Simulation summary

formula; space group; functional; density of states within about 0.4 eV of the Fermi level [states/eV per atom]; spin polarisation near the Fermi level [%]; largest spin moment on one atom [μB]
CoNi3H4; Pm-3m; r2SCAN; 0.551; -20.82; 1.688